{"compound": "Mg2Pd9Sc", "space_group": "R-3m", "system": "P = 16 GPa", "method": "SOGGA11", "density of electronic states g(E) within roughly 0.4 eV on either side of the Fermi level [states/eV per atom]": 0.591}
{"compound": "BFe2Ni", "space_group": "I-4", "system": "-0.5% strain applied along the [001] axis", "method": "hybrid DFT (HSE06)", "density of electronic states g(E) within roughly 0.4 eV on either side of the Fermi level [states/eV per atom]": 0.326, "spin polarization near the Fermi level [%]": -38.11, "highest spin moment of any atom [Bohr magnetons]": 3.126}